Calculated properties

compound & symmetry & case & method & remark & result \\
\hline
Si(111) with one H on each top Si atom & - & etch step (*Si)GeI3 + H(g) → *Si• + GeHI3(g) (H• breaking the last Ge-Si back bond, from the Ge side), 1.15 nm² slab cell & HSE06-D3(BJ)//r2SCAN+rVV10 with a ωB97M-V cluster correction & r2SCAN+rVV10 missed its lab check on barriers; its electronic state is in doubt; semilocal DFT tends to lower or remove radicals' barriers & E$_{a}$,rev (from the adsorbed products) 1.27 eV; highest overall barrier between any state and a later state, with the desorption step counted 0.64 eV \\
Si substituting for Sc at the Σ11 (113)[1-10] symmetric tilt grain boundary in L12 Al3Sc & - & solute concentration per unit boundary area: 1.81 nm⁻² & PBEsol + Landauer transport & the same calculation in r2SCAN missed its lab check on pure metals' clean boundaries; the solute changed the boundary's structure; may not be converged & Δγ$_{GB}$ (specific resistance change from the clean GB) -0.24 fΩ m²; area-specific resistance 1.47 fΩ m²; R̄ 45.9 %; Landauer conductance per unit area 0.3116 ×10¹⁵ S/m² \\
Hf$_{0.5}$Zr$_{0.5}$O$_{2}$:(Y,Ta) in the polar Pca2₁ phase, on 3.12% and 3.12% of cation sites respectively & - & fully relaxed, single Hf$_{15}$Zr$_{15}$YTaO$_{64}$ SQS & DFT (r2SCAN) & not checked against measurements & lattice parameter a 5.271 Å; unit-cell parameter b 5.056 Å; c 5.084 Å \\
the gas-phase ion-pair formation e⁻ + SeO2 → SeO⁺ + O⁻ + e⁻ & - & - & B2GP-PLYP-D3(BJ)//ωB97X-D3(BJ) & not checked against measurements & thermodynamic threshold energy at 0 K 12.59 eV \\
InCl$_{3}$ on amorphous Al$_{2}$O$_{3}$ with 7.2 OH/nm² & - & adsorbed without dissociation, 0.90/nm² & r2SCAN+rVV10 & one small patch, and a learned potential made the glass; the surface is metastable, as it has a lower form; a bond of the surface opens & net Bader charge of the adsorbate -0.20 e; change in vacuum level on adsorption 1.09 eV \\
(101) surface of α-cristobalite SiO$_{2}$ with a single-silanol density of 4.9 nm⁻² & - & surface O atom (bonded to Si, and to Hf of the adsorbate; 0.4 Å below the adsorbate-free surface's top heavy atom) beside the adsorbed product of the step Hf-O-H* + InMe3 → Hf-O-InMe2* + CH4 (earlier: HfCl4 binds at O-H and loses Cl as HCl, then H2O replaces the grafted group's Cl with OH, releasing HCl (three times)), adsorbed at a surface density of 0.61 × 10¹⁴ per cm² & r2SCAN+rVV10 & the product may have lower forms & bond distance R(O–Si) 1.61 Å; d(O–Hf_ads) 1.94 Å \\
aqueous-phase Ge–Ge cleavage reaction of GeH$_{2}$(GeH$_{3}$)-GeH$_{3}$ (a cluster model for Ge) with HCl & - & 3 extra explicit H2O, [preassociated etchant] = 1 M, direct route, no adduct & r2SCAN-D4/SMD//B3LYP-D4 & this method missed its lab check; the change with temperature is unreliable; ωB97M-V's barriers for Ge and SiGe are far above those from measured etch rates & common logarithm of the transition-state theory (TST) rate per bond per second with 1 molar pre-associated etchant at 80 °C -9.6 \\
beta-Ga$_{2}$O$_{3}$ & - & substitutional tungsten impurity at the gallium site (W$_{Ga}$), charge +2, spin 1/2, on the Ga site with 6 O at a mean 2.00 Å, about Cs symmetry, nucleus: W with 6 O at 1.91 to 2.07 Å, part of the defect and with the most spin & PBEsol on HSE06 geometries & transition-metal guests' couplings missed their lab check; much of the isotropic part may be the PAW potential's error; the PAW potential made test molecules' isotropic parts too large; the orbital term is left out, and may be large; the isotropic part lacks core polarization & isotropic component of the ¹⁸³W hyperfine interaction -65.7 MHz \\
amorphous InGaZnO$_{4}$ quenched at 270 K/ps & - & In atom (bonded to 5 O; to 6 O without the defect; 3.82 Å from the defect) at an O vacancy (charge +2; the missing O was bonded to 2 In and 1 Ga; nearest metals Ga at 2.1 Å, In at 2.4 Å, In at 2.8 Å, Ga at 3.5 Å and In at 3.8 Å) & HSE06 on r2SCAN geometries & such values missed their lab check, which had only other elements; a learned potential made the glass; includes a lasting rearrangement of the glass & quadrupole coupling constant C_Q of ¹¹⁵In 307 MHz \\
atomic H adsorbed on Ir(111) precovered with 5.0 P per nm² & - & 1.61 nm² cell & rev-vdW-DF2 & this method missed its lab check on clean surfaces; the clean surface's cell may differ in width & adsorption energy relative to that on the clean surface (positive = destabilized) 0.10 eV \\
tetragonal P42/nmc ZrO$_{2}$ with Ce substituting 25% of the cations & - & fully relaxed, single Zr$_{24}$Ce$_{8}$O$_{64}$ SQS & r2SCAN+rVV10 & this method missed its lab check; the polar phase is strongly distorted & total energy difference with respect to the polar Pca2_1 polymorph -17.1 meV per formula unit \\
Li-Sc co-doped h-BN-like ZnO (25% Li, 25% Sc of cation sites), constrained to be planar & - & fully relaxed, single Zn$_{24}$Li$_{12}$Sc$_{12}$O$_{48}$ SQS & DFT (LDA) & the same calculation in HSE06 missed its lab check & computed energy band gap (counting any defect levels) 1.4 eV \\
cubic C & Fd-3m & under uniaxial tension along [211], all other stress components relaxed & DFT (r2SCAN) & - & stiffness of the softest long-wavelength acoustic mode at a tensile strain of 12.5% 134.3 GPa \\
reaction Rh(C2H4)2(Cp)* + O* → Rh(cyclo[CCHCHCHCH])(C2H4)2* + OH* on Rh(111) precovered with 5.1 O per nm² & - & slab cell with a surface area of 1.57 nm² & RPBE//rev-vdW-DF2 & - & barrier height from the separately adsorbed reactants 1.17 eV \\
gas-phase reaction Co(MeCp)(chd) + NH3 → Co(NH2)(chd) + MeCpH & - & chd: 1,3-cyclohexadiene & PBE0-D3(BJ) & not checked against measurements; a ground state's spin is unsure & molar enthalpy of reaction, Δ_rH_m, at 298 K 164.7 kJ mol⁻¹; entropy change of the reaction at 298 K and 1 bar 75 J/(mol K) \\
N dangling bond (backed by three Ga) with added H near the interface of SiO2 on the polar faces of GaN & - & at a depth of 1.1 Å in GaN, measured from interface 2 between its N face (000-1) and SiO$_{2}$ & HISS & one site in one model; a lower structure may be missing; not checked against measurements & E$_{b}$(H) at constant q = 0 (vs. free H atom, E$_{b}$ > 0 means bound) 5.01 eV; binding energy relative to an isolated H atom (positive if bound) with the Fermi level at the valence band maximum of GaN 5.01 eV; binding energy relative to an isolated H atom with the Fermi level at midgap of GaN (positive = bound) 5.01 eV; energy released on binding a free H atom with the Fermi level at the bottom of the GaN conduction band 3.10 eV \\